Computed values

Calculations on the MgCdTe2(010) surface [Cm, #8] (6.9 Å slab) with BLYP yield an electron affinity of 2.99 eV.
With GGA-PBEsol, we obtain for a sheet of Bi2SbGaTe6 [Pm] (2 layers) an electron affinity of 4.93 eV.
Calculations on the Cs2SnBrI3(100) surface [Immm, #71] (11.5 Å slab) with r²SCAN yield an electron affinity of 3.19 eV.
With r²SCAN, we obtain for a neutral Pd vacancy in a sheet of PdSeO3 (40-atom cell) an electron affinity of 5.76 eV.